Calculated properties

With GGA-PBEsol, we obtain for KBaSb in P-62m, hexagonal a heat of formation of -0.8 eV/atom.
Calculations on Ta2Ru4CoNi in P4/mmm, tetragonal with r2SCAN+rVV10 yield a density of states N(E) averaged over approximately EF ± 0.2 eV of 0.945 states/eV per atom.